First-principles data

[binary-encounter-Bethe (BEB) theory on G0W0 levels//ωB97X-D3(BJ)] gaseous AlHMe2, name: hydridodimethylaluminium (DMAH) (remark: not checked against measurements): total electron-impact ionization cross section at 12 eV = 0.418 Å², total electron-impact ionization cross section at 15 eV = 1.61 Å², total electron-impact ionization cross section at 20 eV = 4.28 Å², total electron-impact ionization cross section at 30 eV = 7.69 Å², total electron-impact ionization cross section at 50 eV = 10.0 Å², total electron-impact ionization cross section at 70 eV = 10.3 Å²
[binary-encounter-Bethe (BEB) theory on Hartree-Fock orbitals with an ωB97M-V threshold] gaseous Sc(OAc)3, name: tris(acetato)scandium (remark: not checked against measurements): total electron-impact ionization cross section at 12 eV = 0.240 Å², total electron-impact ionization cross section at 15 eV = 1.38 Å², total electron-impact ionization cross section at 20 eV = 5.26 Å², total electron-impact ionization cross section at 30 eV = 12.6 Å², total electron-impact ionization cross section at 50 eV = 19.9 Å², total electron-impact ionization cross section at 70 eV = 22.4 Å²